{"compound": "Ni3PdIn8", "space_group": "Pm-3m", "method": "PBEsol", "shear modulus (VRH average) [GPa]": 38.58, "Young's modulus (Voigt–Reuss–Hill average) [GPa]": 101.7, "maximum zone-centre phonon frequency ω_max of the modelled cell [cm^-1]": 193.7, "formation energy referenced to the Fm-3m phases of PdIn2 and NiIn2 [meV atom⁻¹]": 2.805, "VRH Poisson's ratio": 0.319, "aggregate compressional wave velocity VP [km/s]": 4.149}
{"compound": "monoclinic Nb2Ta2CN3", "space_group": "Pm, #6", "method": "HSE06", "remark": "doubtful: it includes the strain energy of another functional's geometry", "enthalpy of formation [eV/atom]": -1.05}